Calculated properties

| compound | case | method | remark | mean net Bader charge of Hf [e] |
|---|---|---|---|---|
| Gd-doped polar orthorhombic Hf0.5Zr0.5O2 (Pca2₁) with Gd on 12.5% of cation sites and charge-compensating vacancies on 3.12% of O sites | (111) film, biaxial strain ε = +2%, one quasi-random cation arrangement in a Hf14Zr14Gd4O62 cell | r²SCAN+rVV10 | the polar phase is strongly distorted | 2.73 |